DFT results

We ran r2SCAN on SrMgO2 (P3121) and found that its work of adhesion to Ag(111) by r2SCAN is 0.53 J/m², its energy of the interface with Ag(111) by r2SCAN is 1.76 J/m² and its wetting ratio with Ag(111) by r2SCAN is 0.29.